DFT results

the Σ11 (441)/(-2-25)[1-10] asymmetric tilt grain boundary in CsCl-type NiAl
functional: r2SCAN
nearest-neighbour Al–Al spacing (minimum): 2.69 Å
minimum Al-Ni internuclear distance: 2.24 Å
nearest-neighbour Ni–Ni spacing (minimum): 2.40 Å

perovskite CaTiO3 with 1 Sc for Ti and 1 Ta for Ti in 8 formula units, lowest arrangement found, stress-free, space group P1, pseudocubic axes a ≤ b ≤ c, single domain at 0 K and fixed strain
functional: r²SCAN+rVV10 with PBEsol's Born charges and ε∞
remark: this method missed its lab check; seems to include a switch that may be irreversible; the cell is polar, so this may be a frozen ferroelectric's response; r2SCAN+rVV10 overestimates undoped CaTiO3's permittivity
effective dielectric constant along the b axis over a ±1 MV/cm field range: 144
field-induced polarization at 1 MV/cm along the b axis, for the stiffer field polarity: 7.44 μC/cm2
energy storage density at 1 MV/cm along b, in the stiffer direction: 3.26 J/cm³
P(1 MV/cm) − P(0) along the softer sense of b: 17.92 μC/cm2
volumetric capacitive energy density at 1 MV cm⁻¹ along b, for the field sign giving the larger induced polarization: 4.99 J/cm³

amorphous InGaZnO4 (a-InGaZnO4), O atom (bonded to 2 In and 2 Ga; 2.97 Å from the defect) at an O vacancy holding one H (charge -1; as H on metal; the missing O was bonded to 1 In, 1 Ga and 1 Zn; nearest metals Ga at 1.8 Å, Zn at 2.1 Å, In at 2.6 Å, Zn at 2.7 Å and Zn at 3.3 Å)
functional: r2SCAN
remark: such values missed their lab check; a learned potential made the glass; it may ionize in a larger cell; metals trap two of the electrons, and in HSE06 such forms are almost never as stable as charge +1; includes a lasting rearrangement of the glass
¹⁷O quadrupole coupling C_Q (eQV_zz/h): 2.84 MHz
asymmetry η_Q of the quadrupole coupling tensor: 0.69

gas-phase reaction Mo(C2H4)(CO)5 → Mo(CO)5 + C2H4
functional: r²SCAN-D4//PBE0-D3(BJ)
remark: this method missed its lab check
bond dissociation enthalpy, ΔH_298: 117.5 kJ/mol